Crystal & Space group & Theory & Cell volume per atom [Å3/atom] \\
\hline
TiCoTe4 (titanium cobalt telluride) & P2/m & PBE & 27 \\